Within r2SCAN+rVV10, C11H11NO6 (P-1) is found to have a nearest neighbours (H–O) of 1.01 Å, a nearest neighbours (C–H) of 1.08 Å, a nearest neighbours (C–O) of 1.23 Å, a nearest neighbours (O–N) of 1.23 Å and a nearest neighbours (C–C) of 1.38 Å. silver antimony selenide (AgSbSe2) (Pnma) was studied in r2SCAN+rVV10, where its band centre from the valence band top (filled shells, Se 4p) equals -2.72 eV. Within r2SCAN+U, Ra3TiNb2O9 (C2/m) is found to have a formation energy of -3.18 eV/atom. Within r2SCAN meta-GGA, Ba2PtCu6Ga (R-3m) is found to have a unscreened plasma energy of free electrons of 3.27 eV, a least unscreened plasma energy over polarisations of 3.22 eV, a lowest plasmon of 10.20 eV, a plasmonic quality −ε1/ε2 at 633 nm of 0.39, a sunlight absorbed by an opaque piece of 43 % and a daylight through a 10 nm film of 31 %. Cu5S2Cl2 (C2/m) was studied in r2SCAN meta-GGA, where its nearest neighbours (Cu–S) equals 2.21 Å and its nearest neighbours (Cu–Cl) equals 2.31 Å. Within r2SCAN meta-GGA, Sc3PtGe3 (C2/m) is found to have a reflectance (450 nm) of 46 %, a reflectance (550 nm) of 44 %, a reflectance (633 nm) of 46 % and a reflectance (650 nm) of 47 %. Within r2SCAN+rVV10, C11H11CdN3O8 (P-1) is found to have an electron mass (at 6° from c) of 8.0 m_e. Within r2SCAN meta-GGA, CrNiRu (P21/m) is found to have a mean Bader charge (Cr) of 0.74 e, a mean Bader charge (Ni) of -0.27 e and a mean Bader charge (Ru) of -0.48 e.